Calculated properties

spinel nickel orthogermanate, temperature: 300
functional: HSE06
Γ_4ph/Γ_total of heat-carrying modes (300 K, BTE, HSE06): 3.0 %
MFP below which phonons contribute 50% of κ_lat at 300 K (HSE06, BTE): 188.6 nm

Cu2HgSnSe3S (space group Cm, #8), temperature: 300
functional: HSE06
Γ_4ph/Γ_total of heat-carrying modes (300 K, BTE, HSE06): 26.1 %
MFP below which phonons contribute 50% of κ_lat at 300 K (HSE06, BTE): 130.6 nm

Cu2ZnGeTe4 (space group I-42m), temperature: 300
functional: HSE06
Γ_4ph/Γ_total of heat-carrying modes (300 K, BTE, HSE06): 16.7 %
MFP below which phonons contribute 50% of κ_lat at 300 K (HSE06, BTE): 156.1 nm

copper(II) chromite (space group I4_1/amd, #141), temperature: 300
functional: HSE06
Γ_4ph/Γ_total of heat-carrying modes (300 K, BTE, HSE06): 7.0 %
MFP below which phonons contribute 50% of κ_lat at 300 K (HSE06, BTE): 17.6 nm